DFT results

With r²SCAN+U, we obtain for ZnCrTeO6 (space group #102) a maximum on-site magnetic moment of 1.78 μB, a saturation magnetisation μ_0M_s of 0.25 T and an energy change from FM to the most stable non-FM ordering of 6 meV per magnetic atom.
Calculations on FeCo4Ga (space group C2/m) with DFT (r2SCAN) yield an E_f of -0.11 eV/atom.
Calculations on Ti5WO13 (space group #5) (gap: HSE06, wavelength: 589, thickness: 500) with r²SCAN with independent particles and HSE06's gap yield a variation of the optical absorption onset with polarisation of 0.14 eV, an absorption coefficient at 589 nm of 0.00 per μm, a photovoltaic efficiency limit for an absorber thickness of 500 nm of 0.2 %, an ε∞ (IPA) of 5.90 and an Abbe no. of 16.5.
With Boltzmann equation in r²SCAN, with Be's mass set to 24.3, we obtain for BeGa2GeN4 (space group #31) (temperature: 300, mass of: Be, mass: 24.3) an average lattice thermal conductivity at room temperature (BTE, r2SCAN) with the atomic mass of one element changed of 70.27 W/mK, a maximum directional κL at room temperature from the r2SCAN phonon Boltzmann transport equation with one element's mass modified of 76.66 W/mK, a κ_lat along the lowest-conductivity axis (T = 300 K, BTE, r²SCAN, mass of one atomic species changed) of 62.05 W/mK, a κL,max/κL,min at room temperature (r²SCAN, BTE, mass of one element modified) of 1.24, a direction-averaged κL at room temperature without isotope scattering (r2SCAN phonon BTE, modified atomic mass for one element) of 73.93 W/mK and a mean phonon Γ/ω at room temperature (r2SCAN BTE, atomic mass of one species altered) of 0.43 %.
Calculations on LaV3O9 (space group #11) with hybrid DFT (HSE06) yield a calculated electronic band gap of 4.20 eV.
Calculations on the (130) surface of Li2BeF4 (space group Cmcm) with DFT (r2SCAN) yield a γ_surf of 0.41 J/m².
With DFT (r2SCAN), we obtain for ZnAl3ZrN5 (space group #4) a calculated smallest direct gap of 3.95 eV.
When GeO2 (P3121) is measured, the formation enthalpy is -552.3 kJ/mol (hexagonal, 298 K). Calculations on quartz-type germanium dioxide with DFT (r2SCAN) yield an E_f of -1.76 eV/atom.
With full matrix elements in PBEsol, on HSE06's bands, we obtain for 3R-tungsten diselenide (space group #160) (carriers: electrons) (remark: not converged) an electron mobility calculated with full electron–phonon matrix elements of 900 cm2/V·s.
Calculations on ZrTaB4 (space group #191) (pair: Ta Zr) with PET-MAD, in a cluster expansion on structures that the potential relaxed and DFT didn't (remark: for two elements that lie mostly apart) yield a disordering temperature from a cluster expansion fitted to a machine-learning potential of 610 K and a temperature for complete loss of chemical long-range order from an MLIP cluster expansion (CE) of 650 K.
With DFT (r2SCAN), we obtain for a (100) slab of TiWRu4ZnSn (space group #123) a γ_surf of 2.35 J/m².
With DFT (r2SCAN), we obtain for YTc2 (space group #57) an E_f of -0.18 eV/atom.